## cadmium metagermanate (#148), cell parameters taken from ZnGeO₃
DFT (PBEsol) results
lowest zone-centre optic mode frequency (negative when imaginary): 128.3 cm^-1
one-third of the trace of the high-frequency dielectric tensor: 4.390
directionally averaged long-wavelength refractive index: 2.095
Δn (ne − no): -0.043